Calculated properties

BaB5C2N2H3 (Pc)
functional: DFT (r2SCAN)
bulk modulus B_0: 97 GPa

ScCoC2 (Amm2)
functional: DFT (r2SCAN)
bulk modulus B_0: 194 GPa

Zr5Ge3 (Pnma)
functional: DFT (r2SCAN)
bulk modulus B_0: 126 GPa

Ba2Fe2As4O11 (I4/mcm)
functional: r2SCAN+U
bulk modulus B_0: 65 GPa

Ta3Si (P42/n)
functional: DFT (r2SCAN)
bulk modulus B_0: 221 GPa

Pd6Ge2S (P-62m)
functional: r2SCAN+rVV10
bulk modulus B_0: 162 GPa

La2IrTe (R-3m)
functional: r2SCAN+rVV10
bulk modulus B_0: 70 GPa

VMoC (Pnma)
functional: DFT (r2SCAN)
bulk modulus B_0: 265 GPa

ThGe (P63/mmc)
functional: DFT (r2SCAN)
bulk modulus B_0: 84 GPa

Bi15MoAs8S12 (P3m1)
functional: r2SCAN+rVV10
bulk modulus B_0: 45 GPa

HfCoSn (F-43m)
functional: DFT (r2SCAN)
bulk modulus B_0: 128 GPa

O3-NiO2
functional: r2SCAN+U+rVV10
bulk modulus B_0: 86 GPa

AgGaCl4 (P-42c)
functional: r2SCAN+rVV10
bulk modulus B_0: 12 GPa

La2CoHfO6 (P21/c)
functional: r2SCAN+U
bulk modulus B_0: 159 GPa

Pt4CuAl (Cm)
functional: DFT (LDA)
bulk modulus B_0: 260 GPa

ZrCoNi4 (F-43m)
functional: DFT (r2SCAN)
bulk modulus B_0: 194 GPa